| Compound | Symmetry | Case | Functional | Remark | Result |
|---|---|---|---|---|---|
| MgZn4 | C2/m | - | HSE06 hybrid DFT | - | density of states within about 0.4 eV of the Fermi level 0.269 states/eV per atom |
| TiCu3 | P63/mmc | Zn substituting for Cu, 1 in 18 | r2SCAN+rVV10 | - | density of states within about 0.4 eV of the Fermi level 0.824 states/eV per atom |
| Y6Co2Zn | Immm | Ta substituting for Y (13-fold site), 1 in 24 | r2SCAN meta-GGA | - | density of states within about 0.4 eV of the Fermi level 0.939 states/eV per atom |
| cubic palladium diselenide | - | nickel incorporated on the palladium sublattice, 1/8 substitution | HSE06 hybrid DFT | - | density of states within about 0.4 eV of the Fermi level 0.449 states/eV per atom |
| Sc2Pd3Sn2 | R3m | neutral vacancy on the palladium sublattice (14-fold site), 28 atoms per supercell | SOGGA | - | density of states within about 0.4 eV of the Fermi level 0.587 states/eV per atom |
| La2Pd3CuAl4 | P-4m2 | neutral copper on the palladium site (5-fold site), 30 atoms per supercell | SOGGA | - | density of states within about 0.4 eV of the Fermi level 0.719 states/eV per atom |
| LaFeCoB2 | I-4m2 | - | DFT (PBEsol) | doubtful: the average over energy may be far from the value at the Fermi level itself, and can even change the other way | density of states within about 0.4 eV of the Fermi level 0.623 states/eV per atom |
| In9Ga2Sn | Pmmm | neutral Ga vacancy, 24-atom cell | HSE06 hybrid DFT | - | density of states within about 0.4 eV of the Fermi level 0.405 states/eV per atom |
| TaCoNiSi3 | R3m | gold incorporated on the cobalt sublattice, 1/4 substitution | optB88-vdW | doubtful: the average over energy may be far from the value at the Fermi level itself, and can even change the other way | density of states within about 0.4 eV of the Fermi level 0.352 states/eV per atom |
| NaNi2In2 | P-1 | - | HISS | - | density of states within about 0.4 eV of the Fermi level 0.333 states/eV per atom |
| SrMgAgAl2 | Imm2 | neutral Al vacancy (5-fold site), 25-atom cell | DFT (PBEsol) | - | density of states within about 0.4 eV of the Fermi level 0.525 states/eV per atom |
| IrRh6Zn | P4/mmm | neutral vacancy on the rhodium sublattice (next to 8 Rh and 4 Zn), 32 atoms per supercell | DFT-LDA | - | density of states within about 0.4 eV of the Fermi level 1.135 states/eV per atom |
| Mn3V3Si2 | Pn-3m | - | DFT-LDA | - | density of states within about 0.4 eV of the Fermi level 1.323 states/eV per atom; spin polarisation near the Fermi level 21.60 %; largest spin moment on one atom 0.801 μB |
| Ti2NbSn | P4/mmm | hafnium incorporated on the titanium sublattice, 1/16 substitution | HSE06 hybrid DFT | - | density of states within about 0.4 eV of the Fermi level 0.670 states/eV per atom |
| pentaniobium trisilicide | Fmmm | germanium incorporated on the silicon sublattice (9-fold site), 1/12 substitution | r2SCAN+SOC | - | density of states within about 0.4 eV of the Fermi level 0.392 states/eV per atom |
| BaGaGe | P63/mmc | - | HSE06 hybrid DFT | - | density of states within about 0.4 eV of the Fermi level 0.371 states/eV per atom |